crystal	method	net Bader charge on the adsorbate [e]	work function change on adsorption (one adsorbate per 0.93 nm²) [eV]	highest harmonic wavenumber of the adsorbate [cm-1]
CCHC(C)CHO adsorbed on Ru(10-11)	rev-vdW-DF2	-1.39	-0.46	3030